{"formula": "slab model of the orthorhombic Pbcn Hf0.5Zr0.5O2 (001) surface (free-standing, 8 cation layers)", "case": "indices defined for lattice constants 5.0, 5.7, 5.2 Å, hafnium and zirconium occupying alternate planes, nothing adsorbed", "xc": "r2SCAN+rVV10", "remark": "not checked against measurements", "σ_surf along the 4.95 Å cell vector (tension-positive convention) [N/m]": 1.23, "surface stress f⊥ (perpendicular to the 4.95 Å cell edge, positive for tension) [N/m]": -1.53, "absolute off-diagonal component of the surface stress tensor, with one axis along the 4.95 Å cell edge [N/m]": 0.00}